Computed values

Calculations on the gas-phase reaction Zr(OMe)4(NHMe2) → Zr(OMe)4 + HNMe2 with ωB97M-V//PBE0-D3(BJ) (remark: not checked against measurements) yield a ΔG_rxn at 500 K and 1 bar of -7 kJ/mol and a ΔG_rxn at 700 K and 1 bar of -38 kJ/mol.